Calculated properties

According to rev-vdW-DF2, (CH$_{3}$)$_{3}$CNH$_{2}$* → CH$_{3}$C(CH$_{2}$)(CH$_{3}$)NH$_{2}$* + H* on Ir(111) precovered with 6.8 Cl/nm² (1.03 nm² cell) has a d$_{TS}$(C-H), breaking bond of 1.57 Å, a magnitude of the imaginary frequency at the transition state in the rigid-slab approximation of 714 1/cm, a transition-state net Bader charge of the adsorbate of 0.38 e and a change in forward activation energy on including zero-point energy of -0.12 eV.
At the rev-vdW-DF2 level, the reaction tmm* → CH2C(CH)CH2* + H* on Al/Cu-terminated η2-CuAl(001) (axes b < c < a) (tmm: trimethylenemethane) shows a d$_{TS}$(C-H), breaking bond of 1.94 Å, a magnitude of the imaginary frequency at the transition state in the rigid-slab approximation of 834 1/cm, a transition-state net Bader charge of the adsorbate of -1.72 e and a change in forward activation energy on including zero-point energy of -0.18 eV.
According to rev-vdW-DF2, CH$_{3}$CHOH(ads) → CH$_{2}$CHOH(ads) + H(ads) on the Pt(111) surface has a d$_{TS}$(C-H), breaking bond of 1.55 Å, a magnitude of the imaginary frequency at the transition state in the rigid-slab approximation of 822 1/cm, a transition-state net Bader charge of the adsorbate of 0.24 e and a change in forward activation energy on including zero-point energy of -0.14 eV.
At the rev-vdW-DF2 level, the reaction Rh(CH2CHCHCH2)(Cp)* + O* → Rh(CH2CHCHCH)(Cp)* + OH* on Rh(100) shows a d$_{TS}$(C-H), breaking bond of 1.34 Å, a H–O distance in the transition state, forming bond of 1.27 Å, a magnitude of the imaginary frequency at the transition state in the rigid-slab approximation of 1423 1/cm, a transition-state net Bader charge of the adsorbate of -0.96 e and a change in forward activation energy on including zero-point energy of -0.18 eV.